DFT results

Crystal	Case	Theory	Remark	Base-10 logarithm of the rate constant (s⁻¹) at 400 °C, with the adsorbed state as the initial state
α-cristobalite SiO2(101) with 4.9 single silanols per nm²	reaction O-V(NMe2)3* + H2O → O-V(NMe2)2(OH)* + HNMe2 (co-reactant's ligand exchange; following O-H* + V(NMe2)4 → O-V(NMe2)3* + HNMe2; the grafted V is bonded to one O of the surface), 1.63 nm² cell	transition-state theory on r²SCAN+rVV10	this method missed its lab check on barriers; the products lie above the transition state; the reference surface isn't in its lowest form; the reference surface relaxed to a lower form	10.3